crystal, space group, case, functional, remark, result
Na2Si2O5 (amorphous), -, "one He atom, at one cell's bottleneck, in a ring of 2 Na, 5 Si and 7 O atoms, centred 1.22 Å from the nearest atom of the undisturbed glass, closest contact He to O 2.36 Å, at the transition state", r2SCAN+rVV10, a learned potential made the glass; bonds of the glass change, Bader charge of He -0.02 e; largest displacement of an atom of the glass 2.01 Å; strain energy of the glass 0.15 eV; strain energy that stays once the gas is removed 0.10 eV
In2O3 (amorphous), -, "one He atom, at one cell's bottleneck, in a ring of 4 In and 4 O atoms, centred 1.68 Å from the nearest atom of the undisturbed glass, closest contact He to O 2.03 Å, at the transition state", r2SCAN+rVV10, a learned potential made the glass; a lower path may be missing, Bader charge of He -0.05 e; largest displacement of an atom of the glass 0.58 Å; strain energy of the glass 0.51 eV
cubic CoSi (cobalt monosilicide), P213, "diffusion of interstitial He, at the highest-energy saddle point for 3D diffusion, He coordinated by 1 Co and 1 Si", r2SCAN meta-GGA, -, Bader charge of He -0.17 e; Bader volume of He 3.5 Å³